At the PBE0-D3(BJ) on r²SCAN+rVV10 geometries level, the reaction Si-H + HBr → Si-Br + H2 of one molecule with one Si-H bond in silicon-rich amorphous SiN:H network in which H makes up 13% of the atoms (Si$_{52}$N$_{56}$H$_{16}$ cell) (one representative scissile bond of 1.48 Å, first coordination shells: 1 H and 3 N around the attacked Si, 1 Si around the leaving H) (remark: the glass is a bond-switching model; the molecule splits at another bond first) shows a calculated gap of the cell at Γ (in the product) of 4.08 eV. At the PBE0-D3(BJ) on r²SCAN+rVV10 geometries level, the reaction Si-O + NH3 → Si-NH2 + H-O of one molecule with one Si-O bond in La$_2$Si$_2$O$_7$ (amorphous) (at one 1.62 Å bond of the attacked SiO4 unit, selected for low transition-state energy, the leaving O bound to 1 Si and 2 La at 85° and 125° from the bond) (remark: a learned potential made the glass; the highest of 3 saddles; a higher saddle may lie on the way) shows a calculated gap of the cell at Γ (at the transition state) of 6.07 eV.